First-principles data

the gas-phase dissociation WOCl4 → WCl4 + O | PBE0-D3(BJ)//ωB97X-D3(BJ) (remark: not checked against measurements) | energy required to break the bond at T = 0 K: 5.93 eV
gas-phase ion-pair formation e⁻ + In(acac) → In⁺ + acac⁻ + e⁻, acac: acetylacetonato | PBE0-D3(BJ)//ωB97X-D3(BJ) (remark: not checked against measurements) | thermochemical threshold at 0 K: 6.92 eV
Cu [Fm$\bar{3}$m], (111) cleavage through a layer of substitutional Ta on Cu sites, Γ_Ta = 4.52 nm⁻² (1 per 4 primitive 2D cells), cell charge q = 0, cleaved between atomic planes spaced by 2.06 Å | PBEsol on rescaled r2SCAN geometries (remark: the same calculation in r2SCAN missed its lab check) | segregation energy per Ta atom from the bulk to the relaxed fracture surface (negative for an embrittler): 0.10 eV | relative shift of the relaxed separation work from the pure-crystal value: 2.1 %
P21/c monoclinic phase of ZrO$_{2}$ with Lu dopants at 12.5% of cation sites and charge-neutralizing O vacancies at 3.12% of sites, fully relaxed, single Zr$_{28}$Lu$_{4}$O$_{62}$ SQS | r2SCAN+rVV10 | effective coordination number of lutetium: 6.5 | average bond length l$_{av}$ of Lu: 2.222 angstrom | effective coordination number of zirconium: 6.5 | average bond length l$_{av}$ of Zr: 2.136 angstrom | effective coordination number of oxygen: 3.4 | average bond length l$_{av}$ of O: 2.145 angstrom
low-density amorphous structure of InGaZnO$_{4}$ at 5.24 grams per cubic centimetre, O atom (bonded to 1 In, 1 Ga and 1 Zn; 2.90 Å from the defect) at an O vacancy holding two H (charge +2; as one H on metal and a hydroxyl; the missing O was bonded to 2 In and 2 Zn; nearest metals In at 2.0 Å, In at 2.2 Å, Zn at 2.2 Å, Zn at 2.3 Å and Ga at 3.4 Å) | LAK on r2SCAN geometries (remark: such values missed their lab check; a learned potential made the glass) | ¹⁷O QCC (C_Q): 5.16 MHz
Si, substitutional Pt (Pt$_{\mathrm{Si}}$), charge +1, spin 1/2, about C3v symmetry, nucleus: Si with 4 Si at 2.35 to 2.37 Å, 7.79 Å from the atom with the most spin, mean of 3 alike | HSE06 (remark: the isotropic part lacks core polarization) | smallest-magnitude principal value of the ²⁹Si hyperfine tensor: -7.04 MHz | intermediate-magnitude principal value of the ²⁹Si hyperfine tensor: -7.37 MHz | ²⁹Si HF tensor principal value A$_{ii}$ (largest in magnitude): -13.4 MHz
the aqueous cleavage of the Ge-Ge bond of GeH(GeH3)(OH)-GeH3 (a cluster model of germanium) by HF2⁻, 3 further explicit waters, etchant at 1 mol/L, direct path with no adduct | ωB97M-V/SMD//B3LYP-D4 (remark: this method missed its lab check; the change with temperature is unreliable; ωB97M-V's barriers for Ge and SiGe are far above those from measured etch rates) | effective activation Gibbs energy at 80 °C (maximum rise above the lowest preceding minimum, reactants included): 135.1 kJ/mol | log10 of the Eyring rate constant per bond (s⁻¹) at 80 °C and 1 M etchant: -7.1
wurtzite-type Ga$_{0.75}$Sc$_{0.25}$N with aluminum substituted on 50% of the cation sites, fully relaxed, single Al$_{24}$Sc$_{12}$Ga$_{12}$N$_{48}$ SQS | HSE06 (remark: not checked against measurements) | lattice parameter a: 3.238 angstrom | c-axis lattice parameter: 5.067 angstrom
interstitial F at the Σ11 (113)[1-10] symmetric tilt grain boundary in L12 Al3Sc, solute coverage 1.81 atoms/nm² | r2SCAN | shortest F-Al contact: 1.80 angstrom | shortest F-Sc contact: 2.06 angstrom | Bader partial charge on the F solute: -0.98 e | dilation normal to the GB plane relative to the clean GB: 0.17 angstrom
monoclinic ZrO2 [P21/c], N on O's site next to a vacancy of O, charge -1, on the O site with 4 Zr at 2.15 to 2.27 Å, atom: Zr with 5 O at 2.08 to 2.25 Å and 1 N at 2.14 Å, 2.1 Å from the defect | HSE06 ΔSCF on r2SCAN geometries (remark: such values missed their lab check, which had only other elements) | change in zirconium 3d binding energy from its perfect-crystal value: -1.48 eV
wurtzite-type CoO(0001) surface with a bridging OH coverage of 5.7 nm⁻² (model of the native oxide of Co), MoOF4 adsorbed, cell footprint 1.40 nm² | transition-state theory on rev-vdW-DF2//r2SCAN+rVV10 (remark: not checked against measurements; includes a rearrangement of the surface; this method nearly closes the oxide's gap) | E$_{a}$(molecular desorption, 250 °C) in the Arrhenius rate law: 2.45 eV | decadic logarithm of the molecular desorption rate constant in s⁻¹ at 150 °C: -11.6 | decadic logarithm of the molecular desorption rate constant in s⁻¹ at 250 °C: -6.0 | decadic logarithm of the molecular desorption rate constant in s⁻¹ at 350 °C: -2.2 | decadic logarithm of the molecular desorption rate constant in s⁻¹ at 450 °C: 0.5
SiO$_{2}$(101) (α-cristobalite, single SiOH: 4.9 nm⁻²), C atom (in a molecule with no bond to the surface; bonded to 3 H and Si; one of 2 alike) of intact adsorbed SiMe2(NMe2)2, coverage = 0.61/nm2 | r2SCAN+rVV10 | bond length d(C-H): 1.09 angstrom | bond length d(C-Si): 1.86 angstrom | height above the topmost non-hydrogen atom of the adsorbate-free surface: 3.4 angstrom
Ta at the coincidence-lattice interface of Ru(0001) on Ti(0001), one solute atom per 1.01 nm², with Ti strained 2.2% and 2.2% to fit a 16:13 surface-cell match at 13.9° rotation | r2SCAN (remark: this method missed its lab check; an idealized interface, with no sites tried inside the Ti; the conductor would break within itself first) | Rice-Wang change in work of separation per solute atom, solute on the Ti fracture surface (negative if embrittling): 3.19 eV | ΔW$_{sep}$ per unit area, solute staying with the Ti slab on separation: 0.50 J/m^2
Si-Si bond cleavage by aqueous OH⁻ in the Si(OSiH$_{3}$)$_{3}$-SiH$_{3}$ cluster model of silicon beneath its native oxide, microsolvated by 3 extra waters, 1 mol/L etchant, associative route | ωB97M-V/C-PCM//B3LYP-D4 (remark: this method missed its lab check; the change with temperature is unreliable) | log10 of the Eyring rate constant per bond (s⁻¹) at 80 °C and 1 M etchant: 4.2
InMe3 adsorbed on Si0.5Ge0.5(100)-(2×1), with one H on each dimer atom, coverage 0.82 per nm², intact | r2SCAN+rVV10 (remark: one random arrangement of the alloy; at best metastable, as a reacted form is lower in r2SCAN+rVV10) | minimum In-H distance between adsorbate In and surface H: 2.22 angstrom
gaseous SiHMe(OEt)2, name: diethoxy(methyl)silane (DEMS) | r2SCAN-D4//ωB97X-D3(BJ) (remark: not checked against measurements) | IE_v: 9.39 eV | adiabatic ionization energy: 9.03 eV
wurtzite GaN with B on 12.5% of the cation sites, stress-free, one quasi-random Ga42B6N48 cell | HSE06 (remark: not checked against measurements) | v$_{L}$ along c at constant D: 8.35 km s⁻¹
AlN (wurtzite), Zn content 8.33% and Si content 8.33% of cation sites, (0001) layer biaxially strained by -1%, one Al$_{40}$Zn$_{4}$Si$_{4}$N$_{48}$ quasirandom cell, no configurational averaging | r2SCAN+rVV10 (remark: not checked against measurements) | v$_{L}$ along c at constant D: 10.90 km s⁻¹
Br⁻ + IrCl⁺ ion-pair channel of gas-phase IrClBr under electron impact | ωB97M-V//ωB97X-D3(BJ) (remark: not checked against measurements) | thermochemical threshold at 0 K: 9.11 eV
sinoite (Si$_{2}$N$_{2}$O), Si monovacancy (V$_{\mathrm{Si}}$), charge -3, spin 1/2, about C1 symmetry, nucleus: Si with 3 N at 1.63 to 1.77 Å and 1 O at 1.65 Å, 3.01 Å from the atom with the most spin | DD-PBE0 on HSE06 geometries | spin-up minus spin-down electron count in the atom's Voronoi cell: -0.004 electrons
4H-SiC [P6$_{3}$mc], interstitial B (B$_{\mathrm{i}}$), 4H polytype, charge +2, spin 1/2, about C3v symmetry, nucleus: C with 4 Si at 1.87 to 1.90 Å, 4.49 Å from the atom with the most spin, mean of 3 alike | HSE06 | smallest-magnitude principal value of the ¹³C hyperfine tensor: 9.37 MHz | ¹³C hyperfine principal value A$_{2}$ (intermediate in magnitude): 9.46 MHz | largest-magnitude principal value of the ¹³C hyperfine tensor: 12.4 MHz | core-polarization contribution to the ¹³C isotropic hyperfine coupling constant: -0.80 MHz
five-coordinate site of α-AlF$_{3}$(01$\bar{1}$2), reaction Al(NMe3)2* + 3 F* → Al vacancy + AlF3(NMe3)2(g) at a top Al atom (originally bonded to 5 F), simulation cell with a 1.92 nm² cross-section parallel to the surface | ωB97M-V//r2SCAN+rVV10 (remark: not checked against measurements; a state may be metastable) | etch product desorption energy: 3.01 eV
AlN, aluminum–nitrogen divacancy (V$_{\mathrm{Al}}$–V$_{\mathrm{N}}$), in the q = -2 charge state | r2SCAN (remark: such values missed their lab check) | initial-state N 1s core-level binding-energy shift relative to the perfect crystal, averaged over 2 atoms 2.6 Å from the defect center: -2.48 eV | ΔE$_{B}$(N 1s) w.r.t. perfect bulk (initial-state approx., 1 atom, 2.7 Å from defect center): -2.26 eV | ΔE$_{B}$(N 1s) w.r.t. perfect bulk (initial-state approx., 1 atom, 2.9 Å from defect center): -0.80 eV | initial-state N 1s core-level binding-energy shift relative to the perfect crystal, averaged over 2 atoms 3.2 Å from the defect center: -0.62 eV | initial-state N 1s core-level binding-energy shift relative to the perfect crystal, averaged over 2 atoms 3.6 Å from the defect center: -0.53 eV
electron attachment to an isolated ReO(OH) molecule with dissociation into neutral ReO and the OH⁻ anion | CCSD(T)//ωB97X-D3(BJ) (remark: not checked against measurements; some of this molecule's thresholds have a large triples correction; a ground state's spin is unsure; lacks the spin-orbit correction) | thermochemical threshold at 0 K: 3.19 eV